Crystal & Functional & Remark & Energy of reaction with all species adsorbed separately [eV] \\
\hline
*SiHN(C(CH$_3$)(NCH$_3$))(CH$_3$) → *SiN(C(CH$_3$)(NCH$_3$))(CH$_3$) + *H over Ru(0001) & optB88-vdW//rev-vdW-DF2 & not checked against measurements & -0.08 \\
Mo–ring bond cleavage in adsorbed Mo(cyclo[C(CHCH$_3$)CHCHCHCHCH]) on Mo(321), giving Mo* and cyclo[C(CHCH$_3$)CHCHCHCHCH]* & RPBE//rev-vdW-DF2 & this method puts whole depositions too far uphill & 0.05 \\